DFT (LDA) run on Ti₂NbSi₂ (P4/mbm, tetragonal) finished: density of states within about 0.2 eV of the Fermi level = 0.455 states/eV per atom
LAK run on HfGeTe (P4/nmm, tetragonal) (remark: doubtful) finished: density of states within about 0.2 eV of the Fermi level = 0.108 states/eV per atom
DFT-PBEsol run on rock-salt InN, uniaxial strain ∥ [111]: +1% finished: density of states within about 0.2 eV of the Fermi level = 0.026 states/eV per atom, energy relative to the unstrained cell = 1.176 meV/atom, uniaxial stress, positive in tension = 3.013 GPa
hybrid DFT (HSE06) run on MgRhCuSn (F4̄3m, cubic) finished: density of states within about 0.2 eV of the Fermi level = 0.314 states/eV per atom, mean Fermi velocity = 10.28 10⁵ m/s, shear modulus (Hill average) = 39.96 GPa, Young's modulus (Hill average) = 108.3 GPa, elastic constant C11 = 144.6 GPa, elastic constant C12 = 115.2 GPa
r2SCAN+rVV10 run on YPtP2 (I-4m2) finished: density of states within about 0.2 eV of the Fermi level = 0.288 states/eV per atom, mean Fermi velocity = 7.049 10⁵ m/s
rev-vdW-DF2 run on Au₃Cu₅ (Cmmm, orthorhombic), 9 GPa finished: density of states within about 0.2 eV of the Fermi level = 0.280 states/eV per atom
optB86b-vdW run on TiIr (Cmmm, orthorhombic), ε_biax = -0.75% in the (001) plane finished: density of states within about 0.2 eV of the Fermi level = 0.791 states/eV per atom, mean Fermi velocity = 3.628 10⁵ m/s, energy relative to the unstrained cell = 2.438 meV/atom, mean in-plane stress, positive in tension = -3.344 GPa
DFT-PBEsol run on Mg₂Co₃Ga (R3̄m, rhombohedral), ε_biax = -2% in the (0001) plane finished: density of states within about 0.2 eV of the Fermi level = 0.826 states/eV per atom, spin polarisation near the Fermi level = -46.99 %, largest spin moment on one atom = 1.294 μB, energy relative to the unstrained cell = 9.352 meV/atom, mean in-plane stress, positive in tension = -5.966 GPa
hybrid DFT (HSE06) run on Ta2NbIr (P4/mmm) finished: density of states within about 0.2 eV of the Fermi level = 0.469 states/eV per atom, mean Fermi velocity = 5.165 10⁵ m/s
DFT (r2SCAN) run on WAl (P6̄m2, hexagonal) finished: density of states within about 0.2 eV of the Fermi level = 0.558 states/eV per atom, mean Fermi velocity = 6.681 10⁵ m/s
LAK run on Ta₂WTi₃ (Amm2, orthorhombic), fixed Ta₂WMo₃ cell finished: density of states within about 0.2 eV of the Fermi level = 1.254 states/eV per atom
DFT-PBEsol run on Rh₅Ru (P4/mmm, tetragonal) finished: density of states within about 0.2 eV of the Fermi level = 1.165 states/eV per atom, shear modulus (Hill average) = 183.8 GPa, Young's modulus (Hill average) = 458.9 GPa, elastic constant C11 = 576.8 GPa, elastic constant C12 = 127.3 GPa, elastic constant C13 = 208.5 GPa